We ran HSE06@PBE on the Rb_Cs defect in monoclinic caesium hydrogen sulfate (substituted fraction x = 1/4) and found that its theoretical widest DOS gap near the Fermi level E_F is 7.541 eV and its theoretical energy gap between occupied and unoccupied states is 7.541 eV.
We ran r²SCAN on In5GaAl4As2Sb8 (space group C2) and found that its mean nearest-neighbour (NN) distance of gallium for a coordination number of 4 is 2.594 Å and its mean nearest-neighbour (NN) distance of indium for a coordination number of 4 is 2.794 Å.
When PtIrGe2 (100) (space group Pmn2_1, no. 31) (thickness t = 3.7 Å) is calculated with rev-vdW-DF2, the theoretical E_g is 0.0 eV.
We ran HSE03 on the P_S defect (site 1 of 4) in gallium monosulfide (space group P6_3mc, no. 186) (substituted fraction x = 1/24) (remark: doubtful) and found that its total spin magnetic moment of the cell is 1 μB.
We ran PBE+D3(BJ) on a nanosheet of ordered W0.5Mo0.5Te2 (space group Pmn2_1, no. 31) (1 layer thick) and found that its formation energy from the elements is 0.0 eV/atom.
When AgBS2 (space group I-42d, no. 122) is calculated with r²SCAN (remark: doubtful: it includes the strain energy of another functional's geometry), the formation energy from the elements is -0.3 eV/atom.
When FeSi-type GaPt (110) (thickness t = 10.4 Å) is calculated with GGA-PBEsol, the average nearest-neighbor distance is 2.522 Å, the slab thickness between the outermost nuclei is 9.744 Å and the shortest interatomic distance d_min is 2.489 Å.
When the (10-10) surface of hcp Ru (space group P63/mmc) (7.0 Å film) is calculated with AM05, the theoretical E_g is 0.0 eV. In experiments on bulk Ru (hexagonal, P63/mmc), the band gap is 0 eV (a metal, no gap).